## IrAgCu2Al4 in P3m1, +1.6% uniaxial strain along [0001]
optB88-vdW results
DOS near EF (about ±0.2 eV): 0.231 states/eV per atom

## SrPd2GaAl in No. 119
r²SCAN+rVV10 results
DOS near EF (about ±0.2 eV): 0.471 states/eV per atom

## AgCu2SnSe4 in I-42m
PBEsol results
DOS near EF (about ±0.2 eV): 0.521 states/eV per atom

## ScCo2 in No. 227
PBEsol+SOC results
DOS near EF (about ±0.2 eV): 1.327 states/eV per atom
highest spin moment of any atom: 0.706 Bohr magnetons
maximum absolute site-resolved orbital moment m_orb: 0.047 Bohr magnetons

## Hf3Co3Cu4 in P3m1
optPBE-vdW results
DOS near EF (about ±0.2 eV): 0.995 states/eV per atom
electron spin polarization in an energy window around EF: -40.75 %
highest spin moment of any atom: 1.715 Bohr magnetons

## BaNi2Sb2 in No. 139
PBEsol results
DOS near EF (about ±0.2 eV): 0.579 states/eV per atom

## columbium (Nb)
BEEF-vdW results
DOS near EF (about ±0.2 eV): 1.603 states/eV per atom
Fermi-surface average of vF: 5.352 10⁵ m/s

## Cu4LiAl in No. 12, +1% uniaxial strain along [001]
vdW-DF2 results
DOS near EF (about ±0.2 eV): 0.305 states/eV per atom
elastic strain energy: 0.266 meV atom⁻¹
applied uniaxial stress (σ > 0 for tension): 0.591 GPa